{"formula": "wurtzite GaN", "sg": "P6₃mc, hexagonal", "case": "V_N-P_N associate, charge 0, spin 1/2, about Cs symmetry, nucleus: Ga with 3 N at 1.96 to 1.97 Å and 1 Ga at 2.65 Å, 3.2 Å from the atom with the most spin", "xc": "DD-PBE0 on HSE06 geometries", "⁶⁹Ga quadrupole coupling constant [MHz]": 21.2, "Voronoi atomic spin population ρ [electrons]": 0.107}